Calculated properties

According to GAM, tetragonal Mg2GeSiN4 in I-4, No. 82 has an elastic constant C33 of 191.4 GPa, an elastic constant C44 of 156.5 GPa, a Poisson's ratio (Hill average) of 0.238, a longitudinal speed of sound in a polycrystal of 8.716 km/s, a transverse speed of sound in a polycrystal of 5.109 km/s and an elastic Debye temperature of 750.2 K.
According to GGA-PBEsol, rhombohedral KLu2FeO6 in R-3, No. 148 has an elastic constant C33 of 152.3 GPa, an elastic constant C44 of 35.74 GPa, a largest spin moment on one atom of 2.175 μB, a Poisson's ratio (Hill average) of 0.265, a longitudinal speed of sound in a polycrystal of 4.649 km/s and a transverse speed of sound in a polycrystal of 2.629 km/s.
According to GGA-PBEsol, tetragonal Rb2PdF5 in P4/mmm, No. 123 has an elastic constant C33 of 114.1 GPa, an elastic constant C44 of 6.28 GPa, a Poisson's ratio (Hill average) of 0.290, a longitudinal speed of sound in a polycrystal of 3.073 km/s, a transverse speed of sound in a polycrystal of 1.671 km/s and an elastic Debye temperature of 207.1 K.
According to GGA-PBEsol, tetragonal Ir4CuAl3 in P4/mmm, No. 123 has an elastic constant C33 of 380.3 GPa, an elastic constant C44 of 143.9 GPa, a Poisson's ratio (Hill average) of 0.287, a longitudinal speed of sound in a polycrystal of 5.375 km/s, a transverse speed of sound in a polycrystal of 2.937 km/s and an elastic Debye temperature of 412.6 K.
At the GGA-PBEsol level, trigonal Ba2CaSb2 in P-3m1, No. 164 shows an elastic constant C33 of 49.64 GPa, an elastic constant C44 of 14.77 GPa, a Poisson's ratio (Hill average) of 0.348, a longitudinal speed of sound in a polycrystal of 2.991 km/s, a transverse speed of sound in a polycrystal of 1.443 km/s and an elastic Debye temperature of 141.8 K.
At the PBE0 level, tetragonal Ag2LuGaSe4 in I-4, No. 82 shows an elastic constant C33 of 65.25 GPa, an elastic constant C44 of 15.23 GPa, a Poisson's ratio (Hill average) of 0.387, a longitudinal speed of sound in a polycrystal of 3.352 km/s, a transverse speed of sound in a polycrystal of 1.441 km/s and an elastic Debye temperature of 160.7 K.
At the HSE level, Nb2BAs in P63/mmc shows an elastic constant C33 of 389.7 GPa, an elastic constant C44 of 205.2 GPa, a Poisson's ratio (Hill average) of 0.233, a longitudinal speed of sound in a polycrystal of 7.142 km/s, a transverse speed of sound in a polycrystal of 4.215 km/s and an elastic Debye temperature of 568.5 K.
According to GFN1-xTB (tight binding), tetragonal AgCu2Br4 in I-4, No. 82 has an elastic constant C33 of 18.33 GPa, an elastic constant C44 of 7.53 GPa, a Poisson's ratio (Hill average) of 0.320, a longitudinal speed of sound in a polycrystal of 2.132 km/s, a transverse speed of sound in a polycrystal of 1.097 km/s and an elastic Debye temperature of 118.7 K.